First-principles data

Within r2SCAN+D3(BJ), Y2H2BrI3 (P-3m1) (P-3m1 order with 5% unlike pairs) is found to have an energy relative to the P3m1 order with 20% unlike pairs of -0.100 meV/atom.
TaMoSi2C4 (P3m1) (P3m1 order with 10% unlike pairs) was studied in OFR2 (remark: doubtful: it includes the strain energy of another functional's geometry), where its energy relative to the P3m1 order with 20% unlike pairs equals 10.07 meV/atom.